{"compound": "an antiparallel bilayer of GeI2 sliding from AbC AcB to AbC BaC stacking", "system": "sites lettered from the bottom, anions in capitals", "method": "rev-vdW-DF2", "remark": "not checked against measurements", "lattice constant (fixed at the lone layer's) [Å]": 4.231, "change in the electrostatic potential step (vacuum above minus below) [mV]": -19.3, "switchable 2D polarization (half the magnitude of the change in the vertical dipole per area) [pC/m]": 0.085, "2D elastic constant C11 of one layer [N/m]": 26.0, "2D elastic constant C12 of one layer [N/m]": 6.3}
{"compound": "parallel bilayer of H-WTe2 on SnS2 sliding from AbC AbA to AbC BcB stacking", "system": "stacking notation starts at the bottom, capitals mark anions, common in-plane lattice imposed on the layers", "method": "LDA", "remark": "not checked against measurements", "lattice constant [Å]": 3.540}
{"compound": "5-layer stack of InSe in AbbA BccB AbbA CaaC AbbA stacking", "system": "stacking sequence read from the bottom up, capital letters denote anions", "method": "LDA", "remark": "not checked against measurements", "lattice constant (fixed at the lone layer's) [Å]": 3.951, "electrostatic potential step (vacuum above minus below) [mV]": -2.8, "out-of-plane 2D polarization (positive upward) [pC/m]": -0.025}
{"compound": "stack of 6 MoS₂ monolayers in AbA BcB CaC BcB CaC BcB order", "system": "stacking sequence read from the bottom up, capital letters denote anions", "method": "LDA", "remark": "not checked against measurements", "lattice constant (fixed at the lone layer's) [Å]": 3.120, "electrostatic potential step (vacuum above minus below) [mV]": -83.3, "out-of-plane 2D polarization (positive upward) [pC/m]": -0.738}
{"compound": "PtSSe (Se-Pt-S from the bottom) on PtS₂ bilayer sliding from AbC AbC to AbC BcA stacking", "system": "stacking notation starts at the bottom, capitals mark anions, common in-plane lattice imposed on the layers", "method": "LDA", "remark": "not checked against measurements", "lattice constant [Å]": 3.555, "change in the electrostatic potential step (vacuum above minus below) [mV]": -95.2, "switchable 2D polarization (half the magnitude of the change in the vertical dipole per area) [pC/m]": 0.421, "sliding barrier (out of AbC AbC stacking) [meV per unit cell]": 73.86, "sliding barrier per area (out of AbC AbC stacking) [meV/Å²]": 6.747, "sliding barrier (out of AbC BcA stacking) [meV per unit cell]": 8.10}
{"compound": "bilayer of GaSe-type Ga2SeTe (Se-Ga-Ga-Te from the bottom) sliding from AbbA BccB to AbbA CaaC stacking", "system": "stacking sequence read from the bottom up, capital letters denote anions", "method": "LDA", "remark": "not checked against measurements", "lattice constant (fixed at the lone layer's) [Å]": 3.865, "change in the electrostatic potential step (vacuum above minus below) [mV]": 75.9, "switchable 2D polarization (half the magnitude of the change in the vertical dipole per area) [pC/m]": 0.336, "sliding barrier (out of AbbA BccB stacking) [meV per unit cell]": 22.43, "sliding barrier per area (out of AbbA BccB stacking) [meV/Å²]": 1.734, "sliding barrier (out of AbbA CaaC stacking) [meV per unit cell]": 14.24}
{"compound": "ZrSSe (S-Zr-Se from the bottom) on HfSe₂ bilayer sliding from AbC AbC to AbC BcA stacking", "system": "stacking notation starts at the bottom, capitals mark anions, common in-plane lattice imposed on the layers", "method": "LDA", "remark": "not checked against measurements", "lattice constant [Å]": 3.666}